When Cl on O's site in cubic Y2O3 in Ia-3 (charge -1, spin 1, about C1 symmetry, nucleus: Y with 6 O at 2.27 to 2.33 Å, 3.62 Å from the atom with the most spin) is calculated with PBEsol on HSE06 geometries (remark: hardly checked against measurements for such a metal; the orbital term is left out, and may be large; the isotropic part lacks core polarization), the isotropic part of the ⁸⁹Y hyperfine tensor is -14.3 MHz and the ⁸⁹Y dipolar hyperfine coupling constant T (A∥ = A_iso + 2T) is -0.71 MHz.